tetragonal rutile SnO2, Ni interstitial, charge +2, 2 unpaired electrons, no free-carrier scattering, 1e20 defects/cm³, averaged over directions by PBEsol (partly with r2SCAN force constants) + T-matrix and Boltzmann transport (remark: the same calculation in r2SCAN missed its lab check on dopants that give free carriers; the defect's scattering is probably a little low; leaves out scattering by the defect's spin or reorientation) => κL at 200 K 40.3 W m-1 K-1, κL at 400 K 21.1 W m-1 K-1, κL at 600 K 14.3 W m-1 K-1
reaction Ru(cymene)(tmm)* → Ru(cyclo[C(C(CH3)2)CHCHC(CH3)CHCH])(tmm)* + H* on Ru(0001) precovered with 7.5 NH per nm², 1.59 nm² cell, cymene: p-cymene, tmm: trimethylenemethane by RPBE//rev-vdW-DF2 (remark: the layer has a lower arrangement that the search missed; it binds differently on the clean surface) => transition-state destabilisation relative to the clean surface, both energies referenced to the gas (positive = less stable) 1.88 eV
NiSi [Pnma], P hopping between interstitial positions, at rest P takes a site of Si and pushes that atom out, at the highest saddle for diffusion within the (001) plane, P next to 4 Ni and 2 Si, host Ni displaced off the lattice sites by DFT (r2SCAN) => vibrational quantum of P for the lower of two modes orthogonal to the reaction coordinate (rigid host) 44 meV, vibrational quantum of P for the higher of two modes orthogonal to the reaction coordinate (rigid host) 51 meV
m-ZrO2, N–C defect pair (N_O–C_O), charge 0, spin 1/2, on the O site with 4 Zr at a mean 2.21 Å and the O site with 3 Zr at a mean 2.09 Å, about C1 symmetry, nucleus: Zr with 5 O at 2.03 to 2.46 Å, 1 C at 2.13 Å and 1 N at 2.15 Å, 2.15 Å from the atom with the most spin by PBEsol on HSE06 geometries (remark: this charge is never the stable one; the isotropic part lacks core polarization) => ⁹¹Zr anisotropic hyperfine coupling constant b (A∥ = a + 2b) -0.81 MHz
amorphous Ga-Zn oxide (Ga:Zn = 1:2), Ga atom (bonded to 4 O; 3.65 Å from the defect) at an O vacancy holding one H (charge +1; as H on metal; the missing O was bonded to 1 Ga and 2 Zn; nearest metals Ga at 1.8 Å, Zn at 1.9 Å, Zn at 2.6 Å, Zn at 3.4 Å and Ga at 3.4 Å) by LAK on r2SCAN geometries (remark: such values missed their lab check; a learned potential made the glass) => quadrupole interaction constant C_Q of the ⁷¹Ga nucleus 19.5 MHz
aqueous cleavage of the Si-N bond of the silicon oxynitride cluster model Si(OSiH3)2(NH2)-NHSiH3 by HF2⁻ with NH4⁺, 3 further explicit waters, etchant at 1 mol/L, its parts already together, associative path by B3LYP-D4/C-PCM (remark: this method missed its lab check; probably overstates the barrier, as another protonated group would leave first; ωB97M-V's Si-N barriers are far below those from measured etch rates) => G(top) − G(bottom) at 25 °C for the two points that set the ωB97M-V barrier 42.7 kJ mol⁻¹
a-Al2O3/a-SiO2 stack, O atom (bonded to 3 Al at 1.74 to 1.84 Å; 2.1 Å from the defect's centre; 1.8 Å into the amorphous Al2O3 from the interface) at an O vacancy (charge 0; 0.5 Å into the amorphous Al2O3 from the interface) in a stack by r2SCAN ΔSCF on HSE06 geometries (remark: atoms' shifts narrowly missed their lab check; one small model of the interface) => O 1s CLS vs. mean BE inside defect-free a-Al2O3 0.15 eV
substitutional Bi on the Ta site in amorphous Ta4N5, mean over sites by DFT (r2SCAN) (remark: not checked against measurements; a learned potential made the glass; only 2 sites gave a value; sites were chosen for an easy hop of the host's atom) => ΔE‡ for the hop into a neighboring Ta vacancy 1.31 eV
cleavage of the Si-C bond in Si(OH)3-CH2F by aqueous HF, a cluster model for as-deposited and plasma-treated low-k dielectrics, 3 further explicit waters, etchant at 1 mol/L, associative path by PBE0-D3(BJ)/SMD//B3LYP-D4 (remark: this method missed its lab check; the change with temperature is unreliable) => log10 of the pseudo-first-order Eyring rate constant per bond in s⁻¹ at 80 °C and 1 mol/L etchant -10.6
shorted capacitor of tetragonal (P4mm) BaTiO3 (001) on SrO-ended SrRuO3(001) and under SrO-ended SrMoO3(001), 17 cation planes thick, ending in TiO2, cubic perovskite SrRuO3 and cubic perovskite SrMoO3 strained to fit the film, abrupt single-domain model, polarized away from the top interface, reached by spontaneous reversal from the opposite polarity by PBEsol on r2SCAN+rVV10 geometries (remark: the same calculation in HSE06 missed its lab check; sensitive to the k-mesh; sensitive to spin; a band edge is near the Fermi level in r2SCAN+rVV10, so carriers may spill into the film) => electron Schottky barrier height with polarization pointing away from the interface 0.26 eV, electron barrier height for polarization directed toward the interface 0.02 eV, EF − EV at the interface that the polarisation points away from 1.56 eV, φBp at the interface where P points from the film into the electrode 1.80 eV
two WSSe layers sliding from AbA BcB to AbA CaC stacking, the top one Se-W-S and the bottom one S-W-Se from below, at +4% biaxial strain, sites lettered from the bottom, anions in capitals by rev-vdW-DF2 (remark: not checked against measurements) => cell parameter a (kept at the isolated-layer value, including the applied strain) 3.363 Å, change in the potential step ΔV = V(vacuum above) − V(vacuum below) 111.1 mV, switchable vertical polarization in 2D (half the absolute difference in areal dipole density between the two states) 0.492 pC/m, C11 (2D, monolayer) 101.8 N/m, C12 (2D, monolayer) 20.6 N/m
β-Ga2O3 [C2/m], Fe–Cl defect pair (Fe_Ga–Cl_O), charge +1, spin 5/2, on the O site with 3 Ga at a mean 1.91 Å and the Ga site with 6 O at a mean 2.00 Å, about C1 symmetry, nucleus: Fe with 5 O at 1.93 to 2.13 Å and 1 Cl at 2.40 Å, part of the defect and with the most spin by DD-PBE0 on HSE06 geometries (remark: transition-metal guests' couplings missed their lab check; the orbital term is left out, and may be large) => isotropic ⁵⁷Fe hyperfine coupling constant A_iso -20.7 MHz, ⁵⁷Fe dipolar hyperfine parameter A_dip (A∥ = A_iso + 2A_dip) -0.07 MHz